DFT results

(010) Zn2NCl surface in Pna2_1, No. 33, film 10.9 angstroms in thickness | DFT-HSE06 | ionization energy: 7.02 eV
InGaSe2 in R3m, No. 160, two-dimensional (2D) nanosheet, layer count 1 | r2SCAN+D4 (remark: doubtful) | ionization energy: 6.35 eV
(11-20) GaAlN2 surface in P3m1, No. 156, film 9.4 angstroms in thickness | DFT (LDA) | ionization energy: 6.06 eV
bismuth tellurium iodide in P3m1, No. 156, two-dimensional (2D) nanosheet, 3 ML | PBEsol+D3(BJ) (remark: doubtful) | ionization energy: 5.76 eV
Si3GeC2O4 in C2, sheet, 2 layers | HSE06@PBE (remark: doubtful) | ionization energy: 6.89 eV
(001) monoclinic hafnium(IV) oxide surface, film 5.2 angstroms in thickness | DFT-PBEsol | ionization energy: 7.18 eV
ZrO2 in P42/nmc, (100) surface, 3.6 Å film | DFT-PBEsol | ionization energy: 6.31 eV
Pb2SeSO6, two-dimensional (2D) nanosheet | DFT-PBEsol (remark: doubtful) | ionization energy: 5.87 eV
(010) LiInF4 surface in Pbcn, No. 60, film 17.6 angstroms in thickness | DFT-PBEsol | ionization energy: 9.32 eV
(11-20) GaAl2P3 surface in P3m1, No. 156, film 7.7 angstroms in thickness | DFT-PBEsol | ionization energy: 5.64 eV
(11-20) TiSi3C4 surface in P3m1, No. 156, film 6.3 angstroms in thickness | DFT-PBE | ionization energy: 4.88 eV
(010) NaCoF4 surface in Cmmm, No. 65, film 7.1 angstroms in thickness | PBEsol+U | ionization energy: 8.62 eV